Computed values

Crystal  Space group  Case  Functional  VBM depth below vacuum [eV]
Cd3Hg2S4Se  I-4m2  (100) surface, 8.3 Å film  r2SCAN+D3(BJ)  5.8